{"compound": "TaN", "space_group": "P-62m", "system": "Cu migration by the vacancy mechanism, on Ta's site, paired with a vacancy of Ta", "method": "r²SCAN", "copper Bader net charge in the minimum-energy state [e]": 0.54, "magnetic moment of Cu in the lowest-energy state [Bohr magnetons]": 0, "defect relaxation volume in the ground state [Å3]": -5.0, "nearest copper-nitrogen separation in the lowest-energy state [Å]": 2.04}
{"compound": "bare Cu(111)", "system": "surface Cu atom (bonded to 9 Cu, and to O of the adsorbate; 0.1 Å above the adsorbate-free surface's top heavy atom) beside intact adsorbed SiMe3(OH), coverage 1.14 per nm²", "method": "r2SCAN on r2SCAN+rVV10 geometries", "ground-state Bader charge of Cu [e]": 0.16, "final-state Bader charge of Cu, including the core-hole charge [e]": 0.66}
{"compound": "bare Cu2O(111)", "system": "surface Cu atom (bonded to O, and to F of the adsorbate; 1.1 Å below the adsorbate-free surface's top heavy atom; one of 4 alike) beside reacted NF3 (split into NO (with O from the slab, with no bond to the surface) and 3 × F (on Cu)), coverage 0.81 per nm²", "method": "r2SCAN on r2SCAN+rVV10 geometries", "remark": "another termination may be more stable; the surface is metastable, as it has a lower form; includes a rearrangement of the slab; other products may be lower; less sure, as electrons probably drifted into a level that the hole pulls down", "final-state Bader charge of Cu, including the core-hole charge [e]": 1.01}
{"compound": "(2×1)-reconstructed Si(100) surface with each dimer atom capped by one H", "system": "Cu atom (in C5H7CuO2; bonded to 2 O, and to 2 Si of the surface) of the adsorbed product of the step Si-H* + Cu(acac)2 → Si-Cu(acac)* + Hacac, coverage 0.85 per nm²", "method": "r2SCAN on r2SCAN+rVV10 geometries", "remark": "the product may have lower forms", "ground-state Bader charge of Cu [e]": 0.43, "final-state Bader charge of Cu, including the core-hole charge [e]": 0.95, "ground-state spin moment on the copper atom [Bohr magnetons]": 0.17, "Cu atomic spin moment (core-hole state) [Bohr magnetons]": 0.05, "change in adsorbate Bader electron population from the ground state to the core-hole state (overestimates electron transfer)": 0.39}
{"compound": "baddeleyite-type HfO2", "system": "substitutional Y on the Hf site neighboring Cu at an interstitial site, charge +2, atom: Cu with 4 O at 1.82 to 1.84 Å and 2 Hf at 2.58 to 2.59 Å, part of the defect", "method": "r²SCAN", "ground-state Bader charge of Cu [e]": 1.13}